Simulation summary

When PtCdIn in P4/nmm is calculated with HSE12+SOC, the average DOS within approximately ±0.2 eV of the Fermi level is 0.396 states/eV per atom. We ran HSE06 on a 2D form of TiSnTeS3 and found that its theoretical electronic band gap is 0.0 eV. We ran PBEsol on Y2TiCu6 in P6/mmm (remark: doubtful) and found that its average DOS within approximately ±0.2 eV of the Fermi level is 0.860 states/eV per atom. We ran HSE06 on LaPt3B in P4mm (remark: without LO-TO splitting) and found that its top zone-centre optical mode is 559 1/cm.